Computed values

Sn2CaAs2 in R-3m / r²SCAN / formation energy per atom -0.61 eV per atom
VLiN in F-43m / r²SCAN / formation energy per atom -0.56 eV per atom
Sn2CoSi2 in C2/m / r²SCAN / formation energy per atom -0.15 eV per atom
AlRu3Sb4 in P2/m / r²SCAN+rVV10 / formation energy per atom -0.32 eV per atom